- Ag₂InGaTe₄ (Fmm2), +3.6% [010] uniaxial strain: DFT (LDA) lattice constant a 8.777 Å, lattice constant b 9.121 Å, lattice constant c 12.30 Å, density 6.145 g/cm³, mean distance to the nearest neighbour 2.676 Å, shortest distance from In to its first shell of neighbours 2.813 Å
- Ru (Fm-3m): DFT (PBE) lattice constant a 3.810 Å, density 12.14 g/cm³, mean distance to the nearest neighbour 2.694 Å [lab value: Ru (hcp, P63/mmc): density 12.1 g/cm³]
- ScNb₂Ni₂O₉ (Cmc2₁): PBE+U lattice constant a 25.18 Å, lattice constant b 5.186 Å, lattice constant c 5.431 Å
- GaB2N2Sb (Cm): rVV10 lattice constant a 6.865 Å, lattice constant b 7.567 Å, lattice constant c 4.965 Å, density 3.441 g/cm³, mean distance to the nearest neighbour 1.596 Å, β of the conventional cell 115.5 °
- Al₂In₂BiAs₂Sb (Pmm2), -1% [010] uniaxial strain: DFT (PBE) lattice constant a 4.451 Å, lattice constant b 8.660 Å, lattice constant c 6.290 Å, density 5.233 g/cm³, mean distance to the nearest neighbour 2.628 Å, shortest distance from Al to its first shell of neighbours 2.546 Å
- Al₂CS (R3̄m), -0.5% [11̄00] uniaxial strain: DFT (PBE) lattice constant a 3.195 Å, lattice constant c 16.48 Å, density 3.342 g/cm³, mean distance to the nearest neighbour 2.211 Å, shortest distance from Al to its first shell of neighbours 2.110 Å, longest distance from Al to its first shell of neighbours 2.120 Å
- Ti₄N₄SO (Cm): DFT (PBE) lattice constant a 5.966 Å, lattice constant b 10.67 Å, lattice constant c 5.395 Å, density 2.859 g/cm³, mean distance to the nearest neighbour 1.923 Å, β of the conventional cell 91.06 °
- Ti2CN (R-3m): DFT (PBE) lattice constant a 3.030 Å, lattice constant c 14.89 Å, density 5.122 g/cm³, mean distance to the nearest neighbour 2.142 Å